r²SCAN predicts that Be2PN3 [Cmc21] has a B0 of 231 GPa.
r²SCAN gives CsCl-type ScCo a maximum on-site magnetic moment of 1.19 μB, a magnetization of 0.00 T and an absolute value of the spin polarization at EF of 0.00 %.
r²SCAN predicts that LaTa2N4 [Cmcm] has a heat of formation of -1.47 eV/atom.
Boltzmann equation in PET-MAD, on a structure that the potential relaxed and DFT didn't predicts that Ca6 Hf1 O8 [Fm-3m, cubic] (temperature: 300) has an average phonon thermal conductivity at 300 K from Boltzmann transport with an ML potential of 7.64 W/m-K, a κL along the highest-κL direction (BTE, MLIP, 300 K) of 7.64 W/m-K, a phonon thermal conductivity κph in the direction where it is lowest, from the Boltzmann equation with an ML potential at 300 K of 7.64 W/m-K, a ratio of κL along the most conductive direction to that along the least conductive at 300 K (Boltzmann transport, ML interatomic potential) of 1.00, an average lattice thermal conductivity without isotope scattering at 300 K from the Boltzmann transport equation with a machine-learned interatomic potential of 7.71 W/m-K and a MLIP-BTE average phonon linewidth normalized by frequency at 300 K of 1.83 %.
derived from HSE06, and from the study of self-trapping (r2SCAN+rVV10, with the carrier's self-interaction removed), with any spin-orbit correction gives K3 Rb3 S4 Se2 [P-62m, hexagonal] a calculated band gap (including any spin-orbit correction) minus the self-trapped hole level depth of 1.04 eV.
r²SCAN gives WC-type MoN [P-6m2] a calculated density of 9.06 g/cm3, an energy above the convex hull of competing phases of 140 meV/atom, a cohesive energy of the solid of 5.62 eV/atom and a density of states at the Fermi level of 0.53 per eV per atom. Measurements on MoN (phase not stated) find a density of 9180 kg/m³.
r²SCAN predicts that the (110) surface plane of cubic ScB12 has a vacuum work function of 3.99 eV.
r²SCAN gives PbCu2HgTeS3 [Cm] a calculated density of 6.49 g/cm3, an energy above the convex hull of competing phases of 126 meV/atom, a cohesive energy of the solid of 3.01 eV/atom and a density of states at the Fermi level of 0.26 per eV per atom.
r2SCAN, against HSE06's band edges predicts that a Sb substitutional on O (Sb_O) in Ba2 O7 V2 [P-1, triclinic] has a defect-related photoluminescence (PL) peak energy of 2.73 eV and a classical barrier for nonradiative carrier capture of 2.51 eV.
r2SCAN+rVV10 gives Cr12 P7 [P-6, hexagonal] (no spin) a volume per atom of 11.4 Å³ per atom.
r²SCAN gives Li6Be3(BO3)4 [P-1] a calculated energy band gap of 6.26 eV.
r2SCAN+rVV10 gives Cd1 Rb2 Sn1 Te4 [I-42m, tetragonal] a calculated density of 5.28 g/cm3, an energy above the convex hull of competing phases of -34 meV/atom and a cohesive energy of the solid of 2.86 eV/atom.